First-principles data

mBEEF gives tetragonal Zn8Mg [I4/mmm, #139] a calculated VBM–CBM gap of 0.00 eV.
DFT (r2SCAN) predicts that Ag4Au5Zn [P2/m] has a unit cell dimension a of 7.143 angstrom, a unit cell dimension b of 2.898 angstrom, a c-axis length of 8.464 angstrom, a theoretical density of 14.41 g cm⁻³, a ⟨dNN⟩ of 2.798 angstrom and a β angle of the conventional unit cell of 103.1 deg.